First-principles data

Lu<sub>2</sub>RhIr [Fm-3m] by LDA => energy of formation -0.95 eV/atom
klockmannite CuSe by r2SCAN+rVV10 => energy of formation -0.17 eV/atom; vs measured: formation enthalpy = -39.5 kJ/mol, or -0.205 eV/atom (α, 298.15 K, direct synthesis calorimetry)
Li<sub>15</sub>Cu<sub>8</sub>Al<sub>6</sub> [R-3m] by r2SCAN => energy of formation -0.13 eV/atom
CH<sub>3</sub>Cl [Cmc2<sub>1</sub>] by r2SCAN+D4 => energy of formation -0.31 eV/atom
Fe3RuN [Pm-3m] by r2SCAN => energy of formation 0.04 eV/atom
LiMgF<sub>3</sub> [R-3] by PBEsol => energy of formation -3.28 eV/atom
ordered Sr1.5Ca0.5TlN [Amm2] by rev-vdW-DF2 => energy of formation -0.64 eV/atom
ScMoO<sub>4</sub> [C2/m] by r2SCAN+rVV10 => energy of formation -2.82 eV/atom
NaVO<sub>3</sub> [Cm] by r2SCAN => energy of formation -2.43 eV/atom; vs measured: NaVO3 (C2/c): formation enthalpy = -1151 kJ/mol (298 K)
CsNdHgSe<sub>3</sub> [Cmcm] by r2SCAN => energy of formation -1.46 eV/atom
ordered Mg<sub>0.6</sub>Zn<sub>0.4</sub>O [I4/mmm] by r2SCAN => energy of formation -2.40 eV/atom
BaSr<sub>2</sub>NiO<sub>4</sub> [Immm] by r2SCAN+U+rVV10 => energy of formation -2.53 eV/atom
LiRh<sub>2</sub>Sn [F-43m] by r2SCAN => energy of formation -0.29 eV/atom
O3-NaTiS2 [R-3m] by r2SCAN => energy of formation -1.60 eV/atom
BiCuSn<sub>4</sub>Te<sub>6</sub> [P6<sub>3</sub>] by r2SCAN => energy of formation -0.17 eV/atom
LaB3O6 [C2/c] by r2SCAN+rVV10 => energy of formation -3.02 eV/atom